Computed values

crystal  space group  system  theory  remark  result
amorphous SiO2 with 4.1 OH groups/nm²  -  Sb atom (in ClSb; bonded to Cl, and to 2 O of the surface) of the adsorbed product of the step O-H* + O-SbCl2* → (O)2SbCl* + HCl (earlier: SbCl3 binds at O-H and loses Cl as HCl), coverage 0.69 per nm²  r2SCAN on r2SCAN+rVV10 geometries  one small patch, and a learned potential made the glass; the surface is metastable, as it has a lower form; the product may have lower forms  net Bader charge of the antimony atom in the ground state 1.90 e
Ta4N5  I4/m  Sb on Ta's site  DFT (r2SCAN)  -  Bader charge on Sb 2.37 e; Sb site moment, m(Sb) 0 Bohr magnetons; Ω_rel 5.7 Å3; nearest Sb–N separation 2.10 Å
AlSb  F-43m  -  DFT (r2SCAN)  -  QTAIM atomic charge of Sb surrounded by 4 Al -1.75 e; QTAIM atomic charge of Al surrounded by 4 Sb 1.75 e
cubic hafnium mononitride  Fm-3m  Sb_N defect  DFT (r2SCAN)  -  Bader charge on Sb -1.43 e; Sb site moment, m(Sb) 0 Bohr magnetons; Ω_rel 24.2 Å3; nearest Sb–Hf separation 2.55 Å; nearest Sb–N separation 3.25 Å